| compound | case | functional | remark | surface energy (mean of both faces) [J/m2] | energy relative to the bulk monoclinic (P21/c) phase [meV per cation] | energy of the crystal that it was cut from relative to the bulk monoclinic (P21/c) phase [meV per cation] | magnitude of the difference between its faces' vacuum levels [eV] |
|---|---|---|---|---|---|---|---|
| unsupported 4-cation-layer Hf0.5Zr0.5O2 (110) slab cleaved from the centrosymmetric orthorhombic Pbcn phase | bare slab with cations ordered in alternating Hf and Zr planes, Miller indices for a 5.0 × 5.7 × 5.2 Å cell | r2SCAN+rVV10 | not checked against measurements | 1.7 | 667.7 | 131.8 | 0.00 |
| self-supporting (010)-cut sheet of orthorhombic HfO2 (polar space group Pmn2_1, No. 31) made up of 2 layers of cations | indexed with a = 3.4 Å, b = 5.1 Å, c = 3.8 Å, no adsorbates | HSE06 on r2SCAN+rVV10 geometries | not checked against measurements | 0.7 | 729.8 | 135.6 | 0.00 |
| freestanding ZrO2 membrane with (110) faces and 10 cation layers, derived from the polar oIII polymorph (Pca2_1) | polar along c, both faces bare | LDA on r2SCAN+rVV10 geometries | not checked against measurements | 1.7 | 439.9 | 40.1 | 0.01 |